Calculated properties

Task: estimate the HSE06 + Boltzmann transport with a constant relaxation time result for YRh$_2$Ge$_2$ (I4/mmm, tetragonal) (crystal structure from r2SCAN) (remark: the same calculation in r2SCAN missed its lab check on Hall coefficients for a constant mean free path; a component's sign depends on the scattering that is assumed).
Answer: weak-field ordinary Hall coefficient at 295 K with the magnetic field along the a axis 6.79 ×10⁻¹⁰ m³/C, low-field ordinary R$_H$ (295 K, H ∥ c) 6.18 ×10⁻¹⁰ m³/C and directionally averaged low-field Hall coefficient R$_0$ at T = 295 K 6.59 ×10⁻¹⁰ m³/C

Task: estimate the r²SCAN with a full core hole result for a hydroxyl's O at interstitial H (charge +1) in amorphous In-Ga-Zn oxide (In:Ga:Zn = 5:1:3) (remark: such values missed their lab check; a learned potential made the glass; some sites aren't minima in HSE06; some sites include a lasting rearrangement of the glass).
Answer: 16-site average of the O K-shell photoabsorption threshold E$_{th}$ (0.25 Mb crossing, 1 eV smearing, calibrated to the experimental ZnO peak position) 533.26 eV, O K-edge XANES onset energy (minimum across 16 sites, 0.25 Mb cross-section criterion, 1 eV broadening, energy scale aligned with the measured ZnO peak) 532.72 eV, oxygen K-edge X-ray absorption threshold, highest of 16 sites, taken where the cross section reaches 0.25 Mb with 1 eV broadening and calibration against the measured peak of ZnO 533.89 eV, 1σ spread in the O K-edge onset energy across 16 sites 0.40 eV, mean O K-edge onset energy of the 6 sites coordinated by 2 In and 1 Zn (at a cross section of 0.25 Mb, 1 eV broadening, aligned to the experimental ZnO peak) 533.19 eV and photon energy at which the O K-edge absorption cross-section rises to 0.25 Mb (mean of the 5 sites where the absorber is bonded to 3 In, 1 eV broadening, calibrated on the experimental ZnO peak) 533.04 eV

Q: What does RPBE//rev-vdW-DF2 give for the reaction CHNH* → CNH* + H* on Si-terminated C49-TiSi2(021) (axes a < c < b) (remark: not checked against measurements)?
A: The reaction energy for separately adsorbed reactants and products is 0.47 eV.

Q: What does hybrid DFT (HSE06) give for $\mathrm{Ga_{N}}$ in gallium(III) nitride (charge +1, spin 3/2, about C3v symmetry, nucleus: Ga with 3 N at 1.92 Å and 1 Ga at 2.33 Å, 2.33 Å from the atom with the most spin, mean of 3 alike) (remark: the isotropic part lacks core polarization)?
A: The ⁶⁹Ga A-tensor eigenvalue of least magnitude is 90.6 MHz, the middle principal value of A(⁶⁹Ga) by magnitude is 90.6 MHz and the ⁶⁹Ga A-tensor eigenvalue of largest magnitude is 166 MHz.

Q: What does DFT (r2SCAN) give for an O atom (bonded to 1 Ga and 2 Zn; 3.18 Å from the defect) at an O vacancy holding one H (charge +1; as H on metal; the missing O was bonded to 1 Ga and 3 Zn; nearest metals Zn at 1.5 Å, Zn at 2.1 Å, Zn at 2.1 Å, Ga at 2.4 Å and Zn at 3.4 Å) in amorphous Ga-Zn oxide (Ga:Zn = 1:5) (remark: such values missed their lab check; a learned potential made the glass)?
A: The ¹⁷O C_Q is 5.56 MHz and the EFG asymmetry parameter η is 0.36.

Q: What does DFT-PBEsol give for antipolar orthorhombic (Pbca) ZrO2 with Si on 6.25% of the cation sites (clamped to the polar phase's (111) plane at -1% biaxial strain, in its own lowest orientation, one quasi-random Zr30Si2O64 cell) (remark: not checked against measurements)?
A: The relative energy with respect to the ferroelectric Pca2_1 film is 14.5 meV per formula unit.

Q: What does LAK on r²SCAN geometries give for an O atom (bonded to 2 In and 1 Zn; 3.64 Å from the defect) at interstitial H (charge -1; as a hydroxyl; nearest metals Ga at 2.4 Å, In at 2.6 Å, In at 2.6 Å, Zn at 3.0 Å and Ga at 3.2 Å) in amorphous InGaZnO4 (cooled at 270 K/ps) (remark: such values missed their lab check; a learned potential made the glass; it may ionize in a larger cell; metals trap two of the electrons, and in HSE06 such forms are almost never as stable as charge +1; includes a lasting rearrangement of the glass)?
A: The ¹⁷O C_Q is 4.21 MHz.

Task: estimate the ωB97M-V//ωB97X-D3(BJ) result for the gas-phase dissociation Si(vinyl)F3 → Si(vinyl)F2 + F (remark: not checked against measurements).
Answer: bond dissociation energy D_0 7.04 eV

Q: What does DFT (r2SCAN) give for a Zn atom (bonded to 4 O; 3.16 Å from the defect) at an O vacancy (charge 0; the missing O was bonded to 3 In; nearest metals In at 1.6 Å, In at 2.0 Å, In at 2.2 Å, Ga at 3.0 Å and Zn at 3.2 Å) in amorphous In-Ga-Zn oxide (In:Ga:Zn = 4:2:3) (remark: such values missed their lab check; a learned potential made the glass)?
A: The ⁶⁷Zn quadrupole coupling constant (C_Q) is 24.2 MHz and the EFG asymmetry parameter η is 0.23.

Q: What does rev-vdW-DF2//r²SCAN+rVV10 give for the reaction [CH2O]* + Mo(cht)(CO)3 → [CH2O]Mo(cht)(CO)2* + CO (Mo(cht)(CO)3 = tricarbonyl(cycloheptatriene)molybdenum) at a full inhibitor layer of trimethoxy(propyl)silane (bound by Si(nPr)(OMe)3 → SiC5H13O2* + CH2O* + ½ H2; 2.0 per nm²) on clean W(110) (surface cell area 1.48 nm²) (remark: not checked against measurements; the separated products may be too high)?
A: The reaction energy from the separated reactants to the separated products is 1.43 eV.

Q: What does HSE06-D3(BJ)//r²SCAN+rVV10 give for the reaction Al* + 3 F* + 2 Sn(acac)2(g) → Al vacancy + AlF(acac)2(g) + 2 SnF(acac)(g) at a top Al atom (originally bonded to 5 F) on alpha-AlF$_3$(11$\bar{2}$0) (1.39 nm² supercell) (remark: r2SCAN+rVV10 missed its lab check on which materials etch)?
A: The overall reaction energy, normalised to the number of atoms removed is 2.35 eV.

Q: What does r²SCAN+rVV10 give for the etch step (*N)2(*NH)SiF + H2O(g) → (*N)2SiF(OH)···*NH2 (H2O adding across the Si-N back bond (to *NH)) on β-Si$_3$N$_4$(0001) at surface densities of 6.0 F nm⁻² and 6.0 NH nm⁻² (cell area 1.50 nm²)?
A: The Si-O distance at the transition state (a bond that the reaction forms) is 1.83 Å, the N-H distance at the transition state (a bond that the reaction forms) is 1.31 Å, the oxygen–hydrogen separation in the transition state for the bond that breaks is 1.17 Å and the ν$_{imag}$(TS) (lower bound) is 1074 cm^-1.

Task: estimate the r²SCAN on r²SCAN+rVV10 geometries result for 2H-MoS$_2$:Ta (P63/mmc, [Ta] = 7.7×10²⁰ cm⁻³, 4.17% of Mo sites) (layered crystal in bulk form, neutral dopant superlattice, r2SCAN+rVV10 cell parameters of the undoped host, SOC excluded) (remark: the same calculation in HSE06 missed its lab check).
Answer: calculated energy gap change of the dopant-free host with an equal number of holes in a homogeneous neutralizing background 0.009 eV, hole optical effective mass (undoped host, same hole concentration, jellium background) 0.861 m₀ and bare plasma energy of the undoped host with the same number of holes in jellium 1.11 eV

Task: estimate the ωB97M-V//ωB97X-D3(BJ) result for the gas-phase protolysis Rh(CH2CHCHCH2)Cp + N2H4 → Rh(CH2CHCHCH2)(NH2NH) + CpH (remark: this method missed its lab check on transition metals' reaction enthalpies).
Answer: enthalpy of reaction at 298 K 142.7 kJ/mol, Gibbs free energy of reaction at 100 °C and 1 bar 137.3 kJ/mol, Gibbs free energy of reaction at 200 °C and 1 bar 135.7 kJ/mol, Gibbs free energy of reaction at 300 °C and 1 bar 134.0 kJ/mol and Gibbs free energy of reaction at 400 °C and 1 bar 132.2 kJ/mol

Q: What does DFT-PBEsol give for the band of the bend of NH bonded to Al and Si (the higher in wavenumber of 2 such; one mode per cell) at the reacting site after the step N-H* + SiMe3(NMe2) → N-SiMe3* + HNMe2 on AlN(10$\bar{1}$0) with 1 ML NH$_2$ atop surface Al and 1 ML H atop surface N (one per site) (0.9 nm² surface cell) (remark: the product may have lower forms)?
A: The harmonic wavenumber is 1157 cm^-1.

Task: estimate the DFT (LDA) result for defective SrTiO$_3$ in the perovskite structure with 1 O vacancy and 1 Ti-site Zn per 8 f.u. (cell relaxed to zero stress, most favorable configuration found, in space group Pm, pseudocubic coordinate system with a ≤ b ≤ c) (remark: the same calculation in PBEsol on the r2SCAN+rVV10 structure missed its lab check).
Answer: optical relative permittivity parallel to a 5.77, high-frequency dielectric constant along b 5.85 and optical permittivity ε$_∞$ along c 5.89